First-principles data

clean Ni(110), recoil ejection of Ni from the surface, kick along the outward normal to the Ni atom, which has 7 Ni-Ni bonds to the surface and is outermost, 0.68 nm² cell at 0 K, one trajectory after a recoil of 5.728 eV by r²SCAN molecular dynamics -> atomic-sphere-projected spin magnetic moment of the nickel at 13.68 fs into the trajectory 1.09 μ_B, atomic-sphere-projected spin magnetic moment of the nickel at 25.4 fs into the trajectory 1.15 μ_B, atomic-sphere-projected spin magnetic moment of the nickel at 41.56 fs into the trajectory 1.27 μ_B, atomic-sphere-projected spin magnetic moment of the nickel at 60.96 fs into the trajectory 1.44 μ_B, atomic-sphere-projected spin magnetic moment of the nickel at 80.51 fs into the trajectory 1.50 μ_B, atomic-sphere-projected spin magnetic moment of the nickel at 109.64 fs into the trajectory 1.56 μ_B
reaction Zr(CH3)CpCl2* → ZrCpCl2* + CH3* on Al-terminated D023-ZrAl3(110) by harmonic transition-state theory on optB88-vdW//rev-vdW-DF2 (remark: the same calculation in rev-vdW-DF2 missed its lab check on barriers) -> log10 of the forward rate constant in s⁻¹ at 200 °C 12.4, log10 of the forward rate constant in s⁻¹ at 300 °C 12.4, log10 of the forward rate constant in s⁻¹ at 400 °C 12.5, log₁₀(k_−1/s⁻¹), reverse step, per site with θ = 1 for each reacting adsorbate, T = 300 °C 7.0
B1 MgO, sodium substituting for magnesium paired with lithium substituting for magnesium (Na(Mg)–Li(Mg)), charge 0, spin 1, about C2v symmetry by r²SCAN on HSE06 geometries (remark: HSE06, which gave the structure, may spread the hole too far) -> integrated spin density summed over all Li sites 0.00 electrons, integrated spin density summed over all Mg sites -0.04 electrons, integrated spin density summed over all Na sites 0.00 electrons, integrated spin density summed over all O sites 2.04 electrons
clean amorphous InGaZnO4 after addition of HBr at 0.9 nm⁻², recoil ejection of Br from the surface, kick along the outward normal to the Br atom, which has 2 Br-Zn bonds to the surface and is outermost, 1.16 nm² cell at 0 K by r²SCAN molecular dynamics (remark: not checked against measurements; the fragment may still share charge with the slab where its flight was stopped; not converged with the k-mesh; a learned potential made the glass; from the kinematics of one elastic head-on hit from behind, so not a sputtering threshold) -> minimum He ion energy needed to transfer the threshold recoil energy 23.8 eV, minimum Ne ion energy needed to transfer the threshold recoil energy 6.73 eV, minimum Ar ion energy needed to transfer the threshold recoil energy 4.87 eV, minimum Kr ion energy needed to transfer the threshold recoil energy 4.33 eV, minimum Xe ion energy needed to transfer the threshold recoil energy 4.61 eV, minimum electron kinetic energy needed to reach the recoil threshold 139 keV
epitaxial Al0.25Ga0.75N constrained to the in-plane lattice of its GaN(0001) substrate, N atom (bonded to 4 Ga at 1.91 to 1.97 Å; 2.4 Å from the defect's centre; 0.9 Å into the Al0.25Ga0.75N from the interface at the Ga face (0001) of GaN) at interstitial H (charge -1; 2.3 Å into the Al0.25Ga0.75N from the interface at the Ga face (0001) of GaN) in a stack by HSE06 ΔSCF (remark: atoms' shifts narrowly missed their lab check; one small model of the interface; the alloy is an ordered stand-in) -> N 1s CLS vs. the same atom with the defect absent -0.75 eV
wurtzite AlN, hydrogen interstitial defect paired with yttrium substituting for aluminum (H(i)–Y(Al)), charge -1 by r²SCAN -> q_Bader(N) averaged over 3 atoms 2.1 Å from the defect center -2.27 e, q_Bader(Al) averaged over 2 atoms 2.3 Å from the defect center 2.41 e, q_Bader(Al) averaged over 2 atoms 2.8 Å from the defect center 2.40 e, q_Bader(N) averaged over 3 atoms 2.9 Å from the defect center -2.38 e, Bader charge on a single N atom at 3.2 Å from the defect centre -2.31 e, Bader charge on a single Al atom at 3.2 Å from the defect centre 2.40 e
HI on EtCp-precovered Rh(111) (1.9 EtCp/nm²), 1.57 nm² cell by RPBE//rev-vdW-DF2 (remark: the same calculation in rev-vdW-DF2 missed its lab check on clean surfaces; an adsorbed state may be short-lived; the clean surface was searched harder than the layer; the clean surface's cell may differ in width) -> E_ads − E_ads(clean surface), positive if weaker 0.33 eV
extra Y atom in hydrogenated amorphous silicon carbide (SiC:H) with 42% H, mean over cells' lowest sites by HSE06 on r²SCAN geometries (remark: not checked against measurements; the glass is a bond-switching model; charge or spin leaves the guest in some cells) -> (0/+) level relative to the valence band maximum 2.23 eV
interstitial hydrogen near the interface between Si2N2O and Si(001), 0.5 Å into the Si from interface 1, bonded to 1 Si at charge +1, bonded to 1 Si at charge -1 by HSE06 (remark: one site in one model; a metastable level; includes a wider rearrangement of the stack; this method missed its lab check; includes rebonding) -> vertical transition level relative to the Si valence band maximum, q = 0 → +1 0.42 eV, structural relaxation energy after vertical charging, q = 0 to q = +1 0.63 eV, total mass-weighted displacement, +1/0 10.3 amu^½ Å
hydrolysis of the Ge–O bond in the GeO cluster model Ge(OH)-OGeOH by H2O in aqueous solution, 3 further explicit waters, in pure water, associative path by r²SCAN-D4/SMD//B3LYP-D4 (remark: this method missed its lab check) -> ΔG(separated reactants → reactant complex) at 25 °C 16.5 kJ/mol, G_rel of the 1st intermediate (adduct, T = 25 °C, referenced to separated reactants) -18.2 kJ/mol, G(TS2, 3 H transfers) − G(separated reactants) at 25 °C 0.2 kJ/mol, ΔG of the second intermediate vs. separated reactants (adduct, 25 °C) -12.2 kJ/mol, Gibbs energy of the third transition state relative to the separated reactants (Ge-O forms and Ge-O breaks, 25 °C) 7.5 kJ/mol, relative Gibbs energy of the post-reaction complex (25 °C, separated reactants as zero) -10.5 kJ/mol
bare diamond(100), with symmetric dimers (2×1), C atom (in C5H7O2; bonded to O and 2 C, and to C of the surface) of reacted acetylacetone (enol) (split into C5H7O2 (on C) and H (on C)), coverage 0.99 per nm² by r²SCAN ΔSCF on r²SCAN+rVV10 geometries (remark: not checked against measurements; other products may be lower) -> ΔEb(C 1s) relative to the C site in an isolated Hacac molecule bonded to O and 2 C (non-H neighbors at 1.31, 1.38 and 1.49 Å) -0.96 eV, initial-state part of the C 1s shift (relative to C bonded to O and 2 C in gaseous Hacac, 1.31, 1.38 and 1.49 Å from its heavy neighbours) 0.64 eV, final-state (screening) part of the C 1s shift (relative to C bonded to O and 2 C in gaseous Hacac, 1.31, 1.38 and 1.49 Å from its heavy neighbours) -1.60 eV
reaction Ni(iPr-dad)2* → Ni(CH3CH(CH3)NCHCHNC(CH3)CH3)(iPr-dad)* + H* on Ni/Si-terminated NiSi(111) precovered with 3.9 Cl per nm², 1.54 nm² cell, iPr-dad: 1,4-diisopropyl-1,4-diazabutadiene by harmonic transition-state theory on RPBE//rev-vdW-DF2 (remark: the layer rearranges into a higher form than its reference, and a lower one may exist; the search may have missed a lower arrangement of the layer; any barrier to entering the layer is left out; may be too fast, as any rise to the separated fragments isn't counted) -> log10(sr) at 300 °C, with sr the reactive sticking coefficient without blocking by the layer -21.3
gas-phase reaction Ti(N(CH3)2)4 + H2O2 → Ti(N(CH3)2)3(OOH) + HN(CH3)2 by ωB97X-D3(BJ) -> entropy of the singlet transition state relative to the separated reactants at 298 K and 1 bar -193.0 J/(mol K), zero-point energy correction to the activation enthalpy from separated reactants (singlet pathway) 1.9 kJ/mol
chd adsorbed on Mo(110) precovered with 3.6 N(CH3)2 per nm², 1.12 nm² cell, chd: 1,3-cyclohexadiene by r²SCAN+rVV10//rev-vdW-DF2 (remark: the same calculation in rev-vdW-DF2 missed its lab check on clean surfaces; the layer rearranges into a higher form than its reference, and a lower one may exist) -> adsorption energy E_ads (negative = bound) -1.49 eV, E_ads − E_ads(clean surface), positive if weaker 1.55 eV
(101) surface of α-cristobalite SiO2 with 4.9 Q³ silanols/nm², band of the O-H stretch of weakly hydrogen-bonded OH bonded to Hf and Si (one mode per cell) at the reacting site after the step Hf-O-H* + TiCl4 → Hf-O-TiCl3* + HCl (earlier: HfCl4 binds at O-H and loses Cl as HCl, then H2O replaces the grafted group's Cl with OH, releasing HCl (three times)), 1.6 nm² cell by PBEsol (remark: the product may have lower forms) -> average length of the stretching bonds 0.992 Å
TiO2 glass, reaction Ti-O + HCl → Ti-Cl + H-O of one molecule with one Ti-O bond, lowest found in a search over such bonds by r²SCAN+rVV10 (remark: barely checked against measurements; a learned potential made the glass; probably about 0.2 eV too low, to judge by coupled cluster on molecules; the search is unsure in glasses with a metal; the molecule may have easier ways to react; the attacked bond doesn't fully break) -> reaction barrier measured from the free molecule and the empty glass 0.30 eV
inward diffusion of F at the Si-terminated tetragonal MoSi2(112) surface, the most weakly bound atom of an adsorbed layer of 4.8 F atoms/nm² (4 per cell), with the others left on the surface, from its most stable site up to 2.15 Å deep to that 2.15 to 4.3 Å deep by r²SCAN+rVV10 on rescaled rev-vdW-DF2 geometries (remark: not checked against measurements; a host atom moved far off its site; not the effective barrier, as the route passes a lower minimum that would trap the atom) -> transition-state energy relative to the initial state, excluding zero-point energy 3.33 eV
hydrolysis of the Al–N bond in the AlN cluster model AlCl2(H2O)-NHAl(OH)2(H2O) by H2O in aqueous solution, 3 further explicit waters, in pure water, hydrolysis by PBE0-D3(BJ)/SMD//B3LYP-D4 (remark: this method missed its lab check; the change with temperature is unreliable; the metal has fewer neighbors than in many solids, so may react far more easily than its film; the metal may hold too few waters; ωB97M-V's barriers on metals are below measured ones; forms with a further bridge, which can be much lower, were left out) -> log10 of the per-bond transition state theory rate in s⁻¹ at 80 °C in pure H2O 3.8, log10 of the per-bond transition state theory rate in s⁻¹ at 160 °C in pure H2O 4.4
monoclinic HfO2(001) hydroxylated to 7.6 bridged OH groups/nm², surface O atom (bonded to 2 Hf, and to Hf of the adsorbate; 0.3 Å below the adsorbate-free surface's top heavy atom) beside intact adsorbed HfCl4, coverage 0.95 per nm² by r²SCAN+rVV10 (remark: partly dissociated, with a bond stretched by over 18%) -> bond distance R(O–Hf) 2.08 Å, r(O_surf–Hf_ads) 2.05 Å
gallium zinc oxide (amorphous, 5 Ga per 1 Zn), O atom (neighbours Ga at 1.77 Å (which has 4 O), Ga at 1.79 Å (4 O); 2.09 Å from the defect) at an O vacancy (charge +2; the missing O was bonded to 3 Ga; nearest metals Ga at 1.6 Å, Ga at 2.2 Å, Ga at 2.6 Å, Ga at 3.3 Å and Ga at 3.4 Å), 1 eV broadening, energy scale calibrated to ZnO's measured peak by r²SCAN with a full core hole (remark: not checked against measurements; a learned potential made the glass; includes a lasting rearrangement of the glass) -> absorption cross-section at the only O K-edge peak 1.13 Mb
surface reaction ZrBr(a) → Zr(a) + Br(a) on Si-terminated ZrSi2(021), indexed with c < a < b by optB88-vdW//rev-vdW-DF2 (remark: this method puts whole depositions too far uphill) -> reaction energy for separately adsorbed reactants and products 0.66 eV
RuAl in Pm-3m, substitutional-interstitial Ti-O pair (Ti on the Al site), CsCl type structure, 108-site supercell by RPBE on rescaled r²SCAN geometries (remark: not checked against measurements; only an order of magnitude, with no vibrational entropy) -> log₁₀ K_pair at 100 °C (dilute-limit equilibrium ratio of pair concentration to the product of isolated-solute concentrations, all per host atom) 4.2, log₁₀ K_pair at 400 °C (dilute-limit equilibrium ratio of pair concentration to the product of isolated-solute concentrations, all per host atom) 2.6
bare monoclinic ZrO2(-111), Co atom (in C12H10Co2O6; bonded to 4 C and Co, and to O of the surface) of reacted dicobalt hexacarbonyl tert-butylacetylene (rearranged), coverage 0.75 per nm² by r²SCAN ΔSCF on r²SCAN+rVV10 geometries (remark: not checked against measurements; other products may be lower; less sure for a transition metal in a compound) -> core-level Co 2p3/2 binding-energy shift (relative to Co bonded to 5 C and Co in gaseous CCTBA) -0.35 eV, initial-state part of the Co 2p3/2 shift (relative to Co bonded to 5 C and Co in gaseous CCTBA) 0.60 eV, final-state (screening) part of the Co 2p3/2 shift (relative to Co bonded to 5 C and Co in gaseous CCTBA) -0.95 eV
the gas-phase oxidative addition Mo(CH2CHCHCH2)2 + HI → MoH(CH2CHCHCH2)2I by r²SCAN-D4//ωB97X-D3(BJ) (remark: the same calculation in ωB97M-V missed its lab check on transition metals' reaction enthalpies; a species has a lower, rearranged form) -> reaction enthalpy ΔHr (298 K) -184.0 kJ/mol
alpha-Al2O3 in R-3c, silicon substituting for aluminum paired with magnesium substituting for aluminum (Si(Al)–Mg(Al)), in its lowest form at each charge by DD-r²SCAN (remark: the pair may not be bound; its two charges lie on unlike sites or axes; not checked against measurements) -> (2−/0) level relative to the valence band maximum 8.75 eV, rate of change with pressure of ET − EV for the (0/-2) level 40 meV/GPa, pressure coefficient of the depth of the (0/-2) charge transition level below the conduction band edge 10 meV/GPa
(2×1)-reconstructed Si(100) surface with each dimer atom capped by a single H, etch step (*Si)2SiI2 + HI(g) → (*Si)SiI3 + *SiH (HI breaking the Si-Si back bond; once the site has reacted with 1 HI), 1.18 nm² cell by RPBE//r²SCAN+rVV10 (remark: r2SCAN+rVV10 missed its lab check on barriers) -> forward barrier from the adsorbed state 1.67 eV, relative TS energy (separated reactants = 0) 1.70 eV, ΔE‡_rev 1.84 eV, Ea,overall (largest value of later-state energy minus earlier-state energy) 1.70 eV
hydroxylated wurtzite ZnO(0001), with 5.6 bridging OH per nm², surface Zn atom (bonded to 3 O, and to N of the adsorbate; 1.2 Å below the adsorbate-free surface's top heavy atom) beside the adsorbed product of the step O-Ga(NMe2)2* + H2O → O-Ga(NMe2)(OH)* + HNMe2 (earlier: Ga(NMe2)3 monomer binds at O-H and loses NMe2 as HNMe2), coverage 0.92 per nm² by r²SCAN ΔSCF on r²SCAN+rVV10 geometries (remark: its lab check passed, but had no case like this; the slab has an unscreened polarization field; the slab's own field lowers the top's lines by roughly 0.2 eV against the substrate's; its calibration, in a metal, may not carry over; the product may have lower forms) -> Zn 2p3/2 core-level binding energy (CLBE, from the surface's pre-adsorption vacuum level, aligned to one measured peak) 1024.30 eV
(V_O + N) complex near the interface of an amorphous Al2O3 layer on ZnO(11-20), 0.5 Å into the amorphous Al2O3 from interface 1 by HSE06 (remark: one site in one model) -> total spin magnetic moment (q = +2) 1 μ_B, nearest-neighbor distance of the N atom, to O, charge state +2 1.363 Å, IAO charge on the nitrogen atom (q = +2) -0.49 e, Hirshfeld spin population of the most spin-polarized atom, N, charge state +2 0.66 μ_B
IrO2 in P42/mnm, sodium diffusing interstitially by r²SCAN (remark: not checked against measurements) -> migration energy along [001] 0.23 eV, upper bound on the 3D migration barrier 3.32 eV, dissolution energy of Na at the rate-limiting saddle point (reference: bulk sodium) 1.35 eV
Aurivillius-phase SrBi2Ta2O9 in Cmc21, tungsten substituting for strontium (W(Sr)) by r²SCAN -> Bader charge of the W atom in charge state +4 3.07 e, Bader charge of the W atom in charge state +3 2.75 e, Bader charge of the W atom in charge state +2 2.34 e, Bader charge of the W atom in charge state +1 2.09 e, Bader charge of the W atom in charge state 0 1.76 e
Ti(0001) with 3.4 Cl per nm² on its terrace, etch step *TiCl2 + *Cl → TiCl3(g) (the Ti is an adatom, and takes Cl from the terrace), 1.19 nm² cell by r²SCAN+rVV10 (remark: not checked against measurements; r2SCAN+rVV10's magnetism here may be an artefact; the open-shell product is less sure) -> reaction energy including product desorption 4.98 eV, desorption energy of the volatile product 4.59 eV, desorption energy of the gaseous product from its lowest adsorbed form found 4.68 eV
amorphous InGaZnO_x (In/Ga/Zn molar ratio 2/1/3), Zn atom (bonded to 4 O at 1.93 to 2.16 Å), defect-free, quenched sample 4 by LAK on r²SCAN geometries (remark: such values missed their lab check; a learned potential made the glass) -> C_Q(⁶⁷Zn) 22.5 MHz